r2SCAN meta-GGA run on (2 1 0) Mo₂₄PtW₇ surface (Fm3̄m) finished: surface energy per unit area = 3.36 J/m^2
r2SCAN meta-GGA run on (0 0 1) O₃₂VY₁₅ surface (Cm) (remark: may be polar) finished: surface energy per unit area = 0.76 J/m^2
r2SCAN+rVV10 run on (1 1̄ 1) Cs₈Cu₁₆PtSe₃₂V₇ surface (P1) (remark: may be polar) finished: surface energy per unit area = 0.30 J/m^2
r2SCAN+U+rVV10 run on (1 0 3̄) Li₃Ni₅O₁₀ surface (P1) (remark: may be polar) finished: surface energy per unit area = 1.08 J/m^2
r2SCAN meta-GGA run on (0 1 1) Ca₃O₉Si₂Sn surface (P2₁/c) finished: surface energy per unit area = 1.14 J/m^2
r2SCAN meta-GGA run on (0001) CaHf₃N₄ surface (R3̄m) finished: surface energy per unit area = 1.69 J/m^2
r2SCAN meta-GGA run on (202̄3) Hf₃InN₂ surface (P6₃/mmc) finished: surface energy per unit area = 1.78 J/m^2
DFT (PBEsol) run on zirconium monoboride (ZrB) (R3̄m), (0001) slab finished: surface energy per unit area = 1.73 J/m^2
r2SCAN meta-GGA run on (101̄2) GdPt₂Sn surface (P6₃/mmc) finished: surface energy per unit area = 1.22 J/m^2
r2SCAN meta-GGA run on (101̄3) BBeHf surface (P6₃/mmc) finished: surface energy per unit area = 2.92 J/m^2
r2SCAN meta-GGA run on (1 0 0) AgI₄LiMg surface (I4̄) finished: surface energy per unit area = 0.18 J/m^2
r2SCAN meta-GGA run on (101̄0) DyInPt₂ surface (P6₃/mmc) finished: surface energy per unit area = 1.39 J/m^2
r2SCAN meta-GGA run on (1 1 2) AlGa₂Sb₃ surface (I4̄m2) finished: surface energy per unit area = 0.68 J/m^2
r2SCAN meta-GGA run on (112̄0) LiNbO3-type magnesium metastannate surface finished: surface energy per unit area = 1.78 J/m^2
r2SCAN meta-GGA run on (0 0 1) PdSiTi surface (Pnma) finished: surface energy per unit area = 2.24 J/m^2
r2SCAN+rVV10 run on (101̄0) Fe₃RuSc₂ surface (P6₃/mmc) finished: surface energy per unit area = 2.13 J/m^2
r2SCAN meta-GGA run on (1 1 1) Ca₃SnTe₄ surface (P4/mmm) finished: surface energy per unit area = 0.36 J/m^2
r2SCAN+rVV10 run on (1 1 1) Ag₃Se₈Sn₄ surface (C2/m) finished: surface energy per unit area = 0.50 J/m^2
r2SCAN meta-GGA run on AlB2-type CrB2 (P6/mmm), (11-22) surface finished: surface energy per unit area = 2.28 J/m^2
r2SCAN meta-GGA run on Mg4(CN2)N2 (Pnma), (103) surface (remark: perhaps lowered by a distortion) finished: surface energy per unit area = 1.33 J/m^2
DFT (PBEsol) run on (101̄4) HfN₂Y surface (R3̄m) finished: surface energy per unit area = 1.43 J/m^2
r2SCAN+rVV10 run on (0001) OSc₆ surface (P3̄1m) finished: surface energy per unit area = 1.50 J/m^2
DFT (PBEsol) run on (0001) BaPb3-type yttrium trialuminide surface finished: surface energy per unit area = 1.36 J/m^2
r2SCAN meta-GGA run on (101̄1) C₂Hf₃Si surface (P6₃/mmc) finished: surface energy per unit area = 2.30 J/m^2